Simulation summary

1. NbRh$_2$Pd [P4/mmm, No. 123], gold atom occupying a palladium lattice site, substitution level 1/8: DFT (PBEsol) density of electronic states g(E) within roughly 0.4 eV on either side of the Fermi level 0.618 states/eV per atom
2. ZrTi$_2$V$_3$C$_6$ [C2/m, No. 12], manganese atom occupying a titanium lattice site, substitution level 1/4: r2SCAN meta-GGA density of electronic states g(E) within roughly 0.4 eV on either side of the Fermi level 0.405 states/eV per atom, spin polarization around the Fermi energy -6.89 %, total spin magnetic moment of the cell 0.648 μB, largest local spin magnetic moment μ$_{spin}$ 2.519 μB
3. Fe$_5$Pt$_4$Ni [Pmmm, No. 47]: PET-OMat-S (machine-learned potential) formation enthalpy -0.19 eV per atom
4. CoPt$_3$ [R$\bar{3}$m, No. 166], (11$\bar{2}$0)-oriented surface, 13.6 Å thick layer: r2SCAN meta-GGA density of electronic states g(E) within roughly 0.2 eV on either side of the Fermi level 0.966 states/eV per atom, spin polarization around the Fermi energy -25.72 %, largest local spin magnetic moment μ$_{spin}$ 2.309 μB